First-principles data

| formula | symmetry | system | functional | remark | result |
|---|---|---|---|---|---|
| Mn₂Zn₅ | - | (001)-oriented film, ~10 Å slab cut parallel to the {11-23} planes of the hexagonal parent structure | r2SCAN | not the ground state | net magnetic moment μ 1.12 Bohr magnetons per atom |
| ZrS | P4/nmm | Pd dopant on a Zr site (Pd(Zr)), substitution level 1/16 | r2SCAN | doubtful: the cells may differ in a second way, such as a distortion that only some of them made, so their differences needn't come from the stated change | electronic density of states near the Fermi level (within about 0.4 eV) 0.481 states/eV per atom |
| LiSnS₂ | R3̄m | neutral Li self-interstitial (Liᵢ), 28-atom host supercell | MS2 | doubtful: the cells may differ in a second way, such as a distortion that only some of them made, so their differences needn't come from the stated change | electronic density of states near the Fermi level (within about 0.4 eV) 0.143 states/eV per atom |
| CoCl₃ | - | neutral Co vacancy (V(Co)) in a sheet, supercell size: 32 atoms, chemical potential limit: Cl-rich | mBEEF | doubtful: it includes the strain energy of another functional's geometry | formation energy 3.78 eV |